Crystal	Symmetry	Functional	Computed smallest valence-to-conduction band separation at the same k-point [eV]
KBiTe₂	R-3m	HSE06	1.89